{"formula": "MnSeS", "sg": "C2/m", "xc": "r²SCAN+rVV10", "χ (monolayer) [eV]": 5.28, "net magnetic moment of the monolayer [μB per formula unit]": 3, "single-layer thickness (outermost atoms, center to center) [Å]": 2.93, "layer-to-layer distance in the crystal [Å]": 5.93, "minimum interlayer atom–atom distance [Å]": 3.63}
{"formula": "VS2", "sg": "P63/mmc", "xc": "r²SCAN+rVV10", "χ (monolayer) [eV]": 5.63, "net magnetic moment of the monolayer [μB per formula unit]": 1, "single-layer thickness (outermost atoms, center to center) [Å]": 2.86, "monolayer strain on release from the crystal [%]": 0.0, "layer-to-layer distance in the crystal [Å]": 6.40, "minimum interlayer atom–atom distance [Å]": 3.55}
{"formula": "C13H11CdNO7", "sg": "P-1", "xc": "r²SCAN+rVV10", "χ (monolayer) [eV]": 2.93, "single-layer thickness (outermost atoms, center to center) [Å]": 5.20, "layer-to-layer distance in the crystal [Å]": 5.46, "minimum interlayer atom–atom distance [Å]": 1.82}
{"formula": "UO2F2", "sg": "R-3m", "xc": "r²SCAN+rVV10", "χ (monolayer) [eV]": 6.40, "single-layer thickness (outermost atoms, center to center) [Å]": 3.50, "monolayer strain on release from the crystal [%]": 0.0, "layer-to-layer distance in the crystal [Å]": 5.00, "minimum interlayer atom–atom distance [Å]": 2.86}
{"formula": "TiS2", "sg": "R-3m", "xc": "r²SCAN+rVV10", "χ (monolayer) [eV]": 5.79, "single-layer thickness (outermost atoms, center to center) [Å]": 2.81, "monolayer strain on release from the crystal [%]": 0.0, "layer-to-layer distance in the crystal [Å]": 5.94, "minimum interlayer atom–atom distance [Å]": 3.70}
{"formula": "Mn3NaCl8", "sg": "C2/m", "xc": "r²SCAN+U+rVV10", "χ (monolayer) [eV]": 6.96, "net magnetic moment of the monolayer [μB per formula unit]": 14, "single-layer thickness (outermost atoms, center to center) [Å]": 2.89, "monolayer strain on release from the crystal [%]": 0.0, "layer-to-layer distance in the crystal [Å]": 5.76, "minimum interlayer atom–atom distance [Å]": 3.63}
{"formula": "In2Se3", "sg": "P-3m1", "xc": "r²SCAN+rVV10", "χ (monolayer) [eV]": 5.76, "single-layer thickness (outermost atoms, center to center) [Å]": 6.39, "monolayer strain on release from the crystal [%]": -0.2, "layer-to-layer distance in the crystal [Å]": 9.55, "minimum interlayer atom–atom distance [Å]": 3.91}
{"formula": "SnS", "sg": "Pnma", "xc": "r²SCAN+rVV10", "χ (monolayer) [eV]": 3.08, "single-layer thickness (outermost atoms, center to center) [Å]": 2.96, "layer-to-layer distance in the crystal [Å]": 5.59, "minimum interlayer atom–atom distance [Å]": 3.39}
{"formula": "SnPb2At6", "sg": "C2/m", "xc": "r²SCAN+rVV10", "χ (monolayer) [eV]": 3.73, "single-layer thickness (outermost atoms, center to center) [Å]": 3.96, "monolayer strain on release from the crystal [%]": 0.0, "layer-to-layer distance in the crystal [Å]": 7.23, "minimum interlayer atom–atom distance [Å]": 4.21}
{"formula": "CeS2I2", "sg": "P-1", "xc": "r²SCAN+rVV10", "χ (monolayer) [eV]": 5.54, "single-layer thickness (outermost atoms, center to center) [Å]": 4.07, "layer-to-layer distance in the crystal [Å]": 6.88, "minimum interlayer atom–atom distance [Å]": 3.65}
{"formula": "PbI2", "sg": "P-3m1", "xc": "r²SCAN+rVV10", "χ (monolayer) [eV]": 3.67, "single-layer thickness (outermost atoms, center to center) [Å]": 3.77, "monolayer strain on release from the crystal [%]": 0.0, "layer-to-layer distance in the crystal [Å]": 7.05, "minimum interlayer atom–atom distance [Å]": 4.21}
{"formula": "Ta2CoS5", "sg": "Cmcm", "xc": "r²SCAN+rVV10", "χ (monolayer) [eV]": 5.59, "single-layer thickness (outermost atoms, center to center) [Å]": 4.18, "monolayer strain on release from the crystal [%]": 0.0, "layer-to-layer distance in the crystal [Å]": 6.18, "minimum interlayer atom–atom distance [Å]": 3.56}
{"formula": "VO(SeO3)·H2O", "sg": "P-1", "xc": "r²SCAN+U+rVV10", "χ (monolayer) [eV]": 3.32, "single-layer thickness (outermost atoms, center to center) [Å]": 5.21, "layer-to-layer distance in the crystal [Å]": 5.02, "minimum interlayer atom–atom distance [Å]": 1.82}
{"formula": "Bi3SbTe6", "sg": "R-3m", "xc": "r²SCAN+rVV10", "χ (monolayer) [eV]": 4.31, "single-layer thickness (outermost atoms, center to center) [Å]": 7.57, "monolayer strain on release from the crystal [%]": -0.5, "layer-to-layer distance in the crystal [Å]": 10.44, "minimum interlayer atom–atom distance [Å]": 3.88}
{"formula": "C6H10MnN8O", "sg": "P-1", "xc": "r²SCAN+rVV10", "χ (monolayer) [eV]": 2.91, "net magnetic moment of the monolayer [μB per formula unit]": 0.00, "single-layer thickness (outermost atoms, center to center) [Å]": 10.71, "layer-to-layer distance in the crystal [Å]": 8.34, "minimum interlayer atom–atom distance [Å]": 1.78}
{"formula": "AgReO2F4", "sg": "P-421m", "xc": "r²SCAN+rVV10", "χ (monolayer) [eV]": 5.61, "single-layer thickness (outermost atoms, center to center) [Å]": 8.04, "monolayer strain on release from the crystal [%]": -0.2, "layer-to-layer distance in the crystal [Å]": 9.66, "minimum interlayer atom–atom distance [Å]": 3.01}
{"formula": "Co2ClF3", "sg": "C2/m", "xc": "r²SCAN+U+rVV10", "χ (monolayer) [eV]": 3.90, "single-layer thickness (outermost atoms, center to center) [Å]": 3.49, "layer-to-layer distance in the crystal [Å]": 5.16, "minimum interlayer atom–atom distance [Å]": 3.19}
{"formula": "Ac2PbI2", "sg": "R-3m", "xc": "r²SCAN+rVV10", "χ (monolayer) [eV]": 3.83, "single-layer thickness (outermost atoms, center to center) [Å]": 7.72, "monolayer strain on release from the crystal [%]": 0.0, "layer-to-layer distance in the crystal [Å]": 10.95, "minimum interlayer atom–atom distance [Å]": 4.28}
{"formula": "MnIBr", "sg": "P21/c", "xc": "r²SCAN+U+rVV10", "χ (monolayer) [eV]": 3.30, "net magnetic moment of the monolayer [μB per formula unit]": 5, "single-layer thickness (outermost atoms, center to center) [Å]": 3.50, "monolayer strain on release from the crystal [%]": 0.0, "layer-to-layer distance in the crystal [Å]": 6.68, "minimum interlayer atom–atom distance [Å]": 4.01}
{"formula": "C2H5Li2NO6S", "sg": "Pna21", "xc": "r²SCAN+rVV10", "χ (monolayer) [eV]": 0.26, "single-layer thickness (outermost atoms, center to center) [Å]": 8.60, "layer-to-layer distance in the crystal [Å]": 8.12, "minimum interlayer atom–atom distance [Å]": 1.83}
{"formula": "ZnAcI", "sg": "P-3m1", "xc": "r²SCAN+rVV10", "χ (monolayer) [eV]": 4.14, "single-layer thickness (outermost atoms, center to center) [Å]": 8.52, "monolayer strain on release from the crystal [%]": 0.0, "layer-to-layer distance in the crystal [Å]": 11.84, "minimum interlayer atom–atom distance [Å]": 4.23}
{"formula": "BiCaBS4", "sg": "C2/m", "xc": "r²SCAN+rVV10", "χ (monolayer) [eV]": 3.75, "single-layer thickness (outermost atoms, center to center) [Å]": 6.15, "layer-to-layer distance in the crystal [Å]": 8.13, "minimum interlayer atom–atom distance [Å]": 3.48}
{"formula": "ZrTeSe4", "sg": "P2/m", "xc": "r²SCAN+rVV10", "χ (monolayer) [eV]": 4.72, "single-layer thickness (outermost atoms, center to center) [Å]": 3.19, "monolayer strain on release from the crystal [%]": 0.0, "layer-to-layer distance in the crystal [Å]": 6.15, "minimum interlayer atom–atom distance [Å]": 3.72}
{"formula": "Tl2KPO4", "sg": "Pmn21", "xc": "r²SCAN+rVV10", "χ (monolayer) [eV]": 1.81, "single-layer thickness (outermost atoms, center to center) [Å]": 4.90, "layer-to-layer distance in the crystal [Å]": 7.10, "minimum interlayer atom–atom distance [Å]": 3.62}
{"formula": "Sc2Se3", "sg": "P-3m1", "xc": "r²SCAN+rVV10", "χ (monolayer) [eV]": 4.89, "single-layer thickness (outermost atoms, center to center) [Å]": 6.22, "monolayer strain on release from the crystal [%]": 0.0, "layer-to-layer distance in the crystal [Å]": 9.49, "minimum interlayer atom–atom distance [Å]": 3.96}
{"formula": "LaSbS2Br2", "sg": "P21/c", "xc": "r²SCAN+rVV10", "χ (monolayer) [eV]": 3.33, "single-layer thickness (outermost atoms, center to center) [Å]": 7.13, "layer-to-layer distance in the crystal [Å]": 8.35, "minimum interlayer atom–atom distance [Å]": 3.18}
{"formula": "Hg2P2Se6", "sg": "C2/c", "xc": "r²SCAN+rVV10", "χ (monolayer) [eV]": 4.18, "single-layer thickness (outermost atoms, center to center) [Å]": 4.23, "layer-to-layer distance in the crystal [Å]": 6.77, "minimum interlayer atom–atom distance [Å]": 3.74}
{"formula": "HgTl2I2F2", "sg": "C2/m", "xc": "r²SCAN+rVV10", "χ (monolayer) [eV]": 3.85, "single-layer thickness (outermost atoms, center to center) [Å]": 4.05, "layer-to-layer distance in the crystal [Å]": 6.81, "minimum interlayer atom–atom distance [Å]": 3.86}
{"formula": "ZnSb2F12", "sg": "P-1", "xc": "r²SCAN+rVV10", "χ (monolayer) [eV]": 5.92, "single-layer thickness (outermost atoms, center to center) [Å]": 7.31, "layer-to-layer distance in the crystal [Å]": 8.11, "minimum interlayer atom–atom distance [Å]": 2.81}
{"formula": "SrSb2F12", "sg": "P-1", "xc": "r²SCAN+rVV10", "χ (monolayer) [eV]": 5.18, "single-layer thickness (outermost atoms, center to center) [Å]": 7.66, "layer-to-layer distance in the crystal [Å]": 8.59, "minimum interlayer atom–atom distance [Å]": 2.76}
{"formula": "UTlOBr4", "sg": "C2/m", "xc": "r²SCAN+rVV10", "χ (monolayer) [eV]": 5.41, "single-layer thickness (outermost atoms, center to center) [Å]": 3.80, "layer-to-layer distance in the crystal [Å]": 6.39, "minimum interlayer atom–atom distance [Å]": 3.86}
{"formula": "Pr(NH2SO3)3·2H2O", "sg": "P-1", "xc": "r²SCAN+rVV10", "remark": "4f levels left out", "χ (monolayer) [eV]": 1.28, "single-layer thickness (outermost atoms, center to center) [Å]": 7.66, "layer-to-layer distance in the crystal [Å]": 7.89, "minimum interlayer atom–atom distance [Å]": 1.83}